DFT results

ZrTiN2(11-20) (R-3m, no. 166), thickness t = 7.7 Å by DFT (LDA) => E_vac − EF 3.12 eV
Ru5Rh2(100) (C2/m, no. 12), thickness t = 4.4 Å by r²SCAN+SOC => E_vac − EF 4.69 eV